O vacancy holding one H in amorphous Ga-Zn oxide (Ga:Zn = 1:5), Fermi energy set to the CBM, with respect to ½O2 and ½H2; HSE06 (remark: a learned potential made the glass; not checked against measurements; some of its traps are shallow in r2SCAN, and may ionise in a larger cell); standard deviation of the defect formation energy across sites (q = -1) 0.29 eV